Calculated properties

Q: What does optPBE-vdW give for a (0001)-oriented slab of Ni<sub>2</sub>AgIn<sub>2</sub> intermetallic (roughly 10 angstroms thick, using the ordered phase's crystallographic axes)?
A: The N(E) within ~0.2 eV of E<sub>F</sub> is 0.574 states/eV per atom.

Task: estimate the HSE06 result for a (100)-oriented surface of monoclinic zirconium molybdenum germanide Zr<sub>2</sub>Mo<sub>3</sub>Ge<sub>4</sub> (P2<sub>1</sub>/c) (film thickness 12.8 Å).
Answer: calculated band gap E<sub>g</sub> 0.00 eV

Task: estimate the MACE-MPA-0 (machine-learned potential) result for a neutral As vacancy (4-fold site) in CsZn4As3 (P4/mmm) (32-atom cell, from the pure elements).
Answer: defect formation energy 1.48 eV

Task: estimate the HSE06 result for the (311) surface of L12 MnNi3 (Pm-3m) (5.3 Å film).
Answer: N(E) within ~0.2 eV of E<sub>F</sub> 0.276 states/eV per atom, spin polarization around the Fermi energy -22.03 % and largest on-site spin moment 4.202 μB

Task: estimate the r2SCAN result for zirconium-site titanium (Ti<sub>Zr</sub>) in WC-type zirconium monotelluride (1 out of 18).
Answer: energy of substitution 0.79 eV

Task: estimate the PBEsol result for a (001)-oriented surface of tetragonal Fe<sub>3</sub>Co<sub>2</sub> intermetallic (I4/mmm) (film thickness 7.0 Å).
Answer: N(E) within ~0.2 eV of E<sub>F</sub> 1.313 states/eV per atom, spin polarization around the Fermi energy -74.22 % and largest on-site spin moment 2.895 μB

Q: What does PBEsol give for Ta2W2Ir (I4/mmm) (remark: doubtful: it relaxed to a cell whose proportions differ from the given one's by over 8%)?
A: The N(E) within ~0.4 eV of E<sub>F</sub> is 0.776 states/eV per atom.

Task: estimate the PBEsol result for a (11-20)-oriented surface of hexagonal TaNiGa intermetallic (P-6m2) (film thickness 4.1 Å).
Answer: specific surface energy 2.08 J/m^2